[G0W0@ωB97X-D3(BJ)//ωB97X-D3(BJ)] gaseous C2F5CH2OH, name: 2,2,3,3,3-pentafluoro-1-propanol (remark: not checked against measurements): binding energy of occupied level 12 (counted from the highest, with levels of like energy grouped) = 20.9 eV, binding energy of occupied level 13 (counted from the highest, with levels of like energy grouped) = 21.1 eV, binding energy of occupied level 14 (counted from the highest, with levels of like energy grouped) = 22.6 eV, binding energy of occupied level 15 (counted from the highest, with levels of like energy grouped) = 24.3 eV, binding energy of occupied level 16 (counted from the highest, with levels of like energy grouped) = 26.3 eV, binding energy of occupied level 17 (counted from the highest, with levels of like energy grouped) = 33.1 eV
[G0W0@ωB97X-D3(BJ)//ωB97X-D3(BJ)] gaseous SiMe2F2, name: difluorodimethylsilane (remark: not checked against measurements): binding energy of occupied level 12 (counted from the highest, with levels of like energy grouped) = 23.0 eV, binding energy of occupied level 13 (counted from the highest, with levels of like energy grouped) = 23.6 eV, binding energy of occupied level 14 (counted from the highest, with levels of like energy grouped) = 37.1 eV